Simulation summary

We ran r2SCAN+rVV10 on HBr on zinc-blende ZnS(110) covered by one H2S per top-layer Zn, one third dissociated to SH + H (non-dissociative adsorption, θ = 0.82 nm⁻²) (remark: at best metastable, as a reacted form is lower in r2SCAN+rVV10) and found that its shortest Br-H···S hydrogen bond length, from adsorbate H to acceptor S is 1.98 angstrom and its largest Br-H bond length change upon adsorption is 0.091 angstrom.